Calculated properties

formula & space group & system & functional & remark & result & experiment \\
\hline
Ti3W4C7 & R-3m & dilute Cu solute & r2SCAN meta-GGA & - & heat of solution of Cu 3.76 eV; heat of solution of Cu at saturation 3.76 eV; change of volume by one atom of Cu 0.0 Å³; excess of the heat at saturation over that from the element 0.00 eV & - \\
AgNbO3 & P4mm & - & r²SCAN+rVV10 & - & magnetic moment 0.00 μB/atom & - \\
LuY9Co8Al6 & Pm & (102) surface & r2SCAN meta-GGA & - & surface energy 1.10 J/m2 & - \\
Ag$_{23}$CuS$_{8}$Br$_{8}$ (100) & Cm & - & r2SCAN meta-GGA & - & surface energy 0.22 J/m2 & - \\
alpha-BiFeO$_{3}$ & - & ion: O, by: vacancy, directions: 3 & r²SCAN+U (on a learned potential's structures, which DFT didn't relax again where its forces were small, with any size correction from that potential's own relaxations) & here with no correction for the supercell's size & migration barrier for O by vacancies in all three directions 0.35 eV & - \\
WSi$_{2}$ & C2/m & - & r2SCAN meta-GGA & - & density 9.92 g/cm³; energy above competing phases 39 meV/atom; cohesive energy 6.04 eV/atom; states at Fermi level 0.05 per eV per atom & WSi2 (tetragonal, I4/mmm): density 9.87 g/cm³ (theoretical density) \\
Na$_{3}$Mg$_{2}$SbO$_{6}$ (131) & C2/m & - & r2SCAN meta-GGA & on (131), nearest to O & barrier to splitting gaseous H2 in r2SCAN 0.28 eV; barrier to splitting adsorbed H2 in r2SCAN 0.35 eV; transition-state energy for splitting H2 in r2SCAN 0.28 eV & - \\
K$_{4}$SnS$_{4}$ & P2$_{1}$ & spin-unpolarized & r²SCAN+rVV10 & - & volume 29.1 Å³/atom & - \\
ReCo3Ge5Te3 & Pc & - & r2SCAN meta-GGA & - & computed band gap 0.16 eV & - \\
Ba$_{4}$Zr$_{4}$Al$_{14}$Te & P2/m & - & DFT (PBEsol) & - & mean surface energy of the equilibrium shape 0.59 J/m²; share of the equilibrium shape on its main form of face 55 %; flatness of the equilibrium shape 2.6; elongation of the equilibrium shape 1.03; sphericity of the equilibrium shape 0.78; formation energy of a 5 nm particle -0.275 eV per atom & - \\
ZrFeP & P-62m & - & r2SCAN meta-GGA & - & formation energy -1.02 eV/atom & - \\
Nb$_{5}$As$_{2}$Se$_{2}$ & C2/m & - & r2SCAN meta-GGA & - & density 7.53 g/cm³; energy above competing phases 28 meV/atom; cohesive energy 5.54 eV/atom; states at Fermi level 0.48 per eV per atom & - \\